Simulation summary

amorphous phase of InGaZnO4 (270 K/ps quench), In atom (bonded to 5 O at 2.03 to 2.48 Å), no defects, quench #8 by LAK on r2SCAN geometries (remark: such values missed their lab check, which had only other elements; a learned potential made the glass) → ¹¹⁵In C_Q -219 MHz
interstitial H near the interface of Hf0.5Zr0.5O2/SiO2 on Si(001), 6.5 Å into the Si from interface 1, the upper (001) face of Si against SiO2, bonded to 2 Si at charge +1, bonded to 1 Si at charge -1 by HSE06 (remark: one site in one model; a metastable level; this method missed its lab check; includes rebonding) → optical (vertical) transition level ε_opt(-1→0) above the valence band edge of Si 0.32 eV, relaxation energy after the vertical transition from charge -1 to 0 0.36 eV, offset ΔQ of the potential energy minima in the configuration coordinate diagram, 0/-1 5.0 amu^½ Å
Sc(CH3NCH2)(N(CH3)2)2 adsorbed on Sc/Si-terminated ScSi(010) (axes c < a < b) by optB88-vdW//rev-vdW-DF2 (remark: the same calculation in rev-vdW-DF2 missed its lab check; the program warned about an electronic state) → formation energy referenced to solid Sc and gas-phase CH4, NH3 and H2 0.32 eV
Langmuir–Hinshelwood step H2O* + I* → HI* + OH* on the Si-terminated (10-11) plane of hexagonal-phase MoSi2 by harmonic transition-state theory on RPBE//rev-vdW-DF2 (remark: the surface itself rearranges) → log10 of the site-normalized forward rate constant in s⁻¹ at unit coverages, 200 °C 5.8, log10 of the site-normalized forward rate constant in s⁻¹ at unit coverages, 300 °C 6.9, log10 of the site-normalized forward rate constant in s⁻¹ at unit coverages, 400 °C 7.7
reaction Rh(hfac)(CO)2(g) + 1/2 BH3(g) → Rh(s) + 1/2 BH2OC(CF3)(CHC(CF3)(O))(g) + 1/2 Hhfac(g) + 2 CO(g), Hhfac: hexafluoroacetylacetone (enol), hfac: hexafluoroacetylacetonate by CCSD(T) with measured sublimation enthalpies → reaction enthalpy at 298 K -0.24 eV
gaseous TiMeCl, name: chloro(methyl)titanium by CCSD(T)//ωB97X-D3(BJ) (remark: not checked against measurements; a ground state's spin is unsure; spin-contaminated) → electron affinity (adiabatic) 1.01 eV, anion VDE 1.05 eV
ZrO2 (polar orthorhombic Pca2₁) doped with Gd on 6.25% of the cation sublattice and charge-balanced by vacancies on 1.56% of O sites, biaxially strained (+2%) (111) film, single Zr30Gd2O63 SQS, coherent polarization reversal by exchange of the polar and nonpolar spacer layers by r2SCAN+rVV10 (remark: this method missed its lab check; real films switch at far lower fields) → theoretical intrinsic coercivity from the steepest slope of the polarization-reversal path, forward 3.0 MV/cm, intrinsic coercive field from the maximum slope of the switching path, backward 4.1 MV/cm
amorphous GeS2, reaction Ge-S + HF → Ge-F + H-S of one molecule with one Ge-S bond, at one 2.26 Å bond picked as typical, with the attacked Ge bonded to 4 S, and the leaving S to 2 Ge at an angle of 82° to the bond by rev-vdW-DF2 on r2SCAN+rVV10 geometries (remark: the same calculation in r2SCAN+rVV10 missed its lab check on reaction energies; a learned potential made the glass) → reaction energy relative to the gas-phase molecule and the pristine glass (negative = exothermic) -0.06 eV
F-doped amorphous In-Ga-O (one F_O, In:Ga = 2:1), charge -1, as a fluoride ion, with two electrons trapped near it, with F bonded to Ga at 1.87 Å, Ga at 2.14 Å by r²SCAN (remark: a learned potential made the glass; in a larger cell the conduction band may take its electrons) → highest harmonic vibrational frequency of the defect atoms (host fixed) 423 cm⁻¹, net Bader charge of that fluorine atom -0.79 e
5-fold site on the GaF3(01-12) surface, reaction Ga* + 3 F* + H(Me2amd)(g) → Ga vacancy + GaF2(Me2amd)(g) + HF(g) (Me2amd = N,N'-dimethylacetamidinate) at a top Ga atom (originally bonded to 5 F), simulation cell with a 2.01 nm² cross-section parallel to the surface by ωB97M-V//r2SCAN+rVV10 (remark: r2SCAN+rVV10 missed its lab check on which materials etch) → net reaction energy per atom removed 3.82 eV
atomic H adsorbed on amorphous SiO2 with 2.1 OSiMe3 and 2.1 OH per nm², coverage 0.69 per nm², reacted: CH4 (with CH3 from the surface, unbound) by RPBE-D3//r2SCAN+rVV10 (remark: not checked against measurements; one small patch, and a learned potential made the glass; the surface is metastable, as it has a lower form; other products may be lower) → reactive adsorption energy from the gas (negative if exothermic) -0.98 eV
HfO2 in the tetragonal P42/nmc structure with Y replacing 6.25% of the cations, charge-balanced by vacancies on 1.56% of the O sites, +2% biaxial strain relative to the polar phase's (001) plane, lowest-energy orientation for this phase, one Hf30Y2O63 SQS cell by r2SCAN+rVV10 (remark: the tetragonal cell is distorted, and is tetragonal only on average) → average QTAIM atomic charge of Y 2.27 e, average QTAIM atomic charge of Hf 2.73 e, average QTAIM atomic charge of O -1.37 e
an O vacancy near the interface of amorphous Al2O3 on amorphous InGaZn4O7, 1.0 Å into the amorphous InGaZn4O7 from interface 1 by r²SCAN (remark: one site in one model; a metastable level in HSE06; the glass itself may hold the carrier; the same calculation in HSE06 missed its lab check) → (+1/0) charge transition level above the VBM of amorphous InGaZn4O7 1.12 eV
HfO2 in the monoclinic P21/c phase, Al substituting on 3.12% of cation sites and F on 1.56% of anion sites, stress-free, Hf31AlO63F SQS supercell, one configuration by r2SCAN+rVV10 (remark: not checked against measurements) → mean high-frequency relative permittivity 4.51
clean Cu(111) surface, tetrakis(dimethylamido)hafnium adsorbed on a full inhibitor layer of butyl(dimethylamino)dimethylsilane (bound by SiMe2(nBu)(NMe2) → SiC8H20N* + ½ H2; 1.3 per nm²), less one molecule per cell,, cell footprint 1.48 nm² by rev-vdW-DF2//r2SCAN+rVV10 (remark: not checked against measurements) → molecular adsorption energy, E(surface + molecule) − E(surface) − E(molecule) -1.07 eV
cubic GaP, substitutional Cu on the Ga site, defects of charge -2 at 1 × 10²⁰ cm⁻³, no scattering by free electrons or holes by r2SCAN + T-matrix and Boltzmann transport (remark: this method missed its lab check on dopants that give free carriers; the change in the bonds probably reaches beyond the atoms calculated) → mean phonon-defect scattering rate τ⁻¹ at 0.5 THz from the mass perturbation V_M alone 7.2e-05 ns⁻¹, mean phonon-defect scattering rate τ⁻¹ at 1 THz from the mass perturbation V_M alone 0.0013 ns⁻¹, mean phonon-defect scattering rate τ⁻¹ at 1.5 THz from the mass perturbation V_M alone 0.0081 ns⁻¹, mean phonon-defect scattering rate τ⁻¹ at 2 THz from the mass perturbation V_M alone 0.038 ns⁻¹, mean phonon-defect scattering rate τ⁻¹ at 3 THz from the mass perturbation V_M alone 0.63 ns⁻¹
reaction SH(g) → S(g) + H(g) by r2SCAN-D4//ωB97X-D3(BJ) (remark: not checked against measurements) → energy required to break the bond at T = 0 K 3.68 eV
the reaction NO* → N* + O* on Ru/Si-terminated CsCl-type RuSi(110) by r2SCAN+rVV10//rev-vdW-DF2 (remark: the same calculation in rev-vdW-DF2 missed its lab check) → forward activation barrier from the adsorbed reactant 0.50 eV
fluorinated m-HfO2(-111) slab with 18.3 F atoms per nm² of surface, surface F atom (bonded to 2 Hf; 0.5 Å below the adsorbate-free surface's top heavy atom) beside intact adsorbed SiMe3(NMe2), surface concentration Γ = 0.76 nm⁻² by r2SCAN+rVV10 (remark: the surface is metastable, as it has a lower form; a bond of the surface opens) → shortest F-Hf bond distance 2.07 Å, d_max(F–Hf) 2.35 Å
gaseous ZnH(OtBu)⁺, doublet, cation of: (tert-butoxo)hydridozinc by ωB97X-D3(BJ) → charge on the Zn atom from Hirshfeld population analysis (HPA) 0.63 e, Hirshfeld partial charge on the terminal hydrogen bound to the central zinc -0.07 e, Hirshfeld (stockholder) charge of the t-butoxy moiety 0.44 e, Hirshfeld spin population on the Zn atom 0.03, spin population (Hirshfeld) of the terminal hydrogen attached to the central zinc 0.00, net spin population on the t-butoxy moiety from Hirshfeld partitioning 0.98
oxygen interstitial defect in a-Ga-Zn-O, Ga/Zn = 1/5, at a site where it rests at charge 0 as a peroxide ion, with O bonded to Ga at 1.93 Å, Zn at 2.03 Å, Zn at 2.18 Å, and O bonded to Zn at 2.07 Å, Ga at 2.25 Å by r²SCAN (remark: a learned potential made the glass; not checked against measurements, and a related check on crystals missed; a single hole may be bound too weakly; one site in one model) → U_eff 0.44 eV
TiO2 in the rutile structure with Y on 2 of the Ti sites and 1 O site left vacant in 8 formula units, lowest-energy configuration found, (101) film epitaxially strained to RuO2, space group P1, ideal rutile axes, single domain at 0 K and constant strain by PBEsol (remark: the same calculation in r2SCAN+rVV10 missed its lab check; the rutile cell is partly reconstructed; the cell is polar, so this may be a frozen ferroelectric's response; r2SCAN+rVV10 missed a lab check of how strain shifts anatase's soft mode; undoped rutile TiO2 comes out much too soft) → electric-field-induced polarisation at 1 MV/cm along the softer of the two film-normal directions 4.30 μC/cm², out-of-plane energy storage density at 1 MV/cm (softer polarity) 2.15 J/cm³
gas-phase reaction Ti(NEtMe)4 + H2O → Ti(NEtMe)3(OH) + HNEtMe by transition-state theory on ωB97M(2)//PBE0-D3(BJ) (remark: not checked against measurements; the barrier from the reactants' complex may be much higher) → log10 of the reaction frequency per molecule (s⁻¹) in 100 Pa of co-reactant at 200 °C 0.2, log10 of the reaction frequency per molecule (s⁻¹) in 100 Pa of co-reactant at 300 °C 0.4, log10 of the reaction frequency per molecule (s⁻¹) in 100 Pa of co-reactant at 400 °C 0.6
NH2 adsorbed on Si(111), with one CH3 on each top Si atom, coverage 0.87 per nm², reacted: its N on 2 Si, inserted into a surface bond, and in the surface 1 Si-Si bond opened by rev-vdW-DF2//r2SCAN+rVV10 (remark: not checked against measurements; electrons probably enter the slab's conduction band, so it's sensitive to the cell and method; other products may be lower) → reactive adsorption energy from the gas (negative if exothermic) -0.82 eV